formula & symmetry & system & method & remark & result \\
\hline
YMnAu4 & - & (110) film, ~8 Å thick, outermost Au replaced by Cu & HSE06 & doubtful & density of states within about 0.2 eV of the Fermi energy 0.454 states/eV per atom; spin polarization near the Fermi level -13.11 % \\
PdAuIn2(110) & Fm-3m & 4.7 Å thick film & rev-vdW-DF2 & doubtful & density of states within about 0.2 eV of the Fermi energy 0.397 states/eV per atom \\
ordered Ba0.5Sr0.5Ge(010) & Pmc2_1 & 18.8 Å thick film & PBEsol & - & density of states within about 0.2 eV of the Fermi energy 0.599 states/eV per atom \\
SrCaPtAl(11-20) & R3m & 6.5 Å thick film & TM & doubtful & density of states within about 0.2 eV of the Fermi energy 0.874 states/eV per atom \\
TiCo(100) & Pnma & 7.8 Å thick film & r2SCAN & - & density of states within about 0.2 eV of the Fermi energy 0.840 states/eV per atom \\
MnGa2S4 & R3m & sheet, layer number N = 1 & LDA & - & density of states within about 0.2 eV of the Fermi energy 0.354 states/eV per atom; spin polarization near the Fermi level 3.64 %; maximum local spin moment 3.809 μB \\
LaZn2In & - & (001) film, ≈8-Å-thick layer with the outermost In substituted by Cd, indices in the ordered crystal's lattice basis & BEEF-vdW & - & density of states within about 0.2 eV of the Fermi energy 0.862 states/eV per atom \\
Nb8Rh & I4/mmm & - & PBEsol & - & density of states within about 0.2 eV of the Fermi energy 0.824 states/eV per atom; G_Hill 60.66 GPa; aggregate Young's modulus Y (VRH) 165.1 GPa; single-crystal elastic constant C11 308.6 GPa; single-crystal elastic constant C12 146.6 GPa; single-crystal elastic constant C13 144.7 GPa \\